First-principles data

Compound, System, Theory, Remark, Marcus activation energy for electron capture by the defect in charge state +1 [eV], "Nonradiative hole capture barrier in the Marcus approximation, charge state 0 before capture [eV]"
Si, "defect pair of an interstitial Cr atom and an In substitutional, total magnetization (μB): 4 for q = +1, 5 for q = 0", HSE06, "such barriers missed their lab check, and real ones can be far lower", 1.40, 0.17